| crystal | space group | theory | shear modulus G [GPa] | modulus of elasticity [GPa] | negative ratio of transverse to axial strain | density [g/cm^3] | K [GPa] | A^U | measured |
|---|---|---|---|---|---|---|---|---|---|
| ZrTaCo4 | F-43m, No. 216 | DFT-r2SCAN | 80.2 | 212 | 0.32 | 10.5 | 199 | 0.22 | - |
| Mg3(PO4)2·8H2O | C2/c | r2SCAN+rVV10 | 26.2 | 67.6 | 0.29 | 2.22 | 51.5 | 2.0 | density = 2.195 g/cm³ (bobierrite, 288 K) |
| Ti5Pd4P4 | I4/m | DFT-r2SCAN | 75.8 | 199 | 0.31 | 6.96 | 176 | 0.58 | - |
| Mn4FeO8 | C2/m, No. 12 | r2SCAN+U | 54.5 | 138 | 0.26 | 4.43 | 82.6 | 2.7 | - |
| BiAlO3 | R-3, No. 148 | r2SCAN+rVV10 | 36.5 | 88.2 | 0.21 | 6.70 | 24.8 | 6.5 | BiAlO3 (perovskite, R3c): density = 8.201 g/cm³ (from unit-cell volume) |
| V3CrIn2C2 | P3m1, No. 156 | DFT-r2SCAN | 98.3 | 240 | 0.22 | 7.10 | 143 | 0.06 | - |
| LaFeSiN | P4/nmm | DFT-r2SCAN | 68.4 | 176 | 0.29 | 6.32 | 136 | 0.61 | - |
| La4As3Se | I4/mmm, No. 139 | r2SCAN+rVV10 | 44.3 | 111 | 0.25 | 6.14 | 73.9 | 1.1 | - |
| Y3Ru2Ir | P4/mmm, No. 123 | DFT-r2SCAN | 53.8 | 141 | 0.31 | 9.33 | 127 | 0.14 | - |
| lithium aluminum nitride | Ia-3, No. 206 | DFT-r2SCAN | 110 | 248 | 0.13 | 2.41 | 112 | 0.14 | density = 2.33 g/cm³ (antifluorite type) |
| La6NiSn2 | P-62m, No. 189 | DFT-r2SCAN | 18.9 | 49.5 | 0.31 | 6.66 | 43.0 | 0.31 | - |
| L21 Ru2MnSb | - | DFT-r2SCAN | 107 | 274 | 0.28 | 10.5 | 211 | 0.13 | - |
| LuWO4 | P2/c, No. 13 | r2SCAN+U | 75.4 | 198 | 0.31 | 9.93 | 173 | 0.31 | - |
| HgNiF6 | R-3, No. 148 | r2SCAN+U | 14.5 | 38.5 | 0.33 | 6.16 | 36.9 | 7.6 | - |
| Li4Sm3Ge4 | Immm, No. 71 | DFT-r2SCAN | 50.4 | 120 | 0.19 | 5.93 | 62.8 | 0.37 | - |
| AuCd-type MoIr | - | DFT-r2SCAN | 182 | 462 | 0.27 | 16.2 | 332 | 0.13 | - |
| BaCu2Au3 | P6/mmm | DFT-r2SCAN | 20.5 | 57.1 | 0.39 | 11.8 | 86.7 | 1.6 | - |
| C18H18N2 | P-1 | r2SCAN+rVV10 | 4.7 | 12.6 | 0.33 | 1.27 | 11.7 | 6.6 | - |
| TiV7O12 | P1, No. 1 | r2SCAN+U | 93.2 | 245 | 0.31 | 4.86 | 216 | 0.11 | - |
| PrPdCd | P-62m | DFT-r2SCAN | 26.1 | 70.6 | 0.35 | 8.56 | 80.9 | 0.32 | - |
| Mn2RhAu6 | C2/m, No. 12 | DFT-r2SCAN | 41.2 | 113 | 0.37 | 15.5 | 146 | 0.88 | - |
| Bi4Mn3ScO12 | C2, No. 5 | r2SCAN+U | 60.1 | 150 | 0.25 | 8.04 | 95.0 | 0.42 | - |
| MgCd3O4 | Pmmm, No. 47 | DFT-r2SCAN | 62.9 | 166 | 0.32 | 7.22 | 151 | 0.03 | - |
| KGeTe3 | P-1, No. 2 | r2SCAN+rVV10 | 7.4 | 19.4 | 0.32 | 4.63 | 16.9 | 4.0 | - |